Calculated properties

According to r²SCAN, Li4Ba (P63/mmc) has a real part of the dielectric constant at a wavelength of 633 nm of -9.8 and an Im(ε) at 633 nm of 4.0.
At the r²SCAN level, Fe2Co3Pt4 (C2/m) shows a mean Fe Bader volume of 10.0 Å^3, a mean Co Bader volume of 10.5 Å^3 and a mean Pt Bader volume of 17.3 Å^3.